DFT results

Calculations on the (010) surface of VS (vanadium monosulfide) (space group Pnma, orthorhombic) (d_slab = 9.5 Å) with DFT (r2SCAN) yield a work function Φ of 4.2 eV.

With DFT (r2SCAN), we obtain for neutral Co on the Mg site (Co(Mg)) in intermetallic MgCo (space group Fd-3m, cubic) (supercell of 24 atoms) an average outward relaxation of the first-neighbor shell around the defect of -0.039 angstrom and a largest displacement of a host atom of 0.093 angstrom.

With DFT-PBEsol, we obtain for a (100)-oriented film of intermetallic Zn2In3 (ca. 11 Å thick, outermost indium exchanged for gallium) a work function Φ of 4.3 eV.

Calculations on Na replacing Cd (Na(Cd)) in Cd2GeAs4 (space group Pnma, orthorhombic) (1 out of 8) with hybrid DFT (HSE06) yield a computed largest energy gap near the Fermi level of 0.539 eV and a computed HOMO-LUMO energy gap ΔE_HL of 0.000 eV.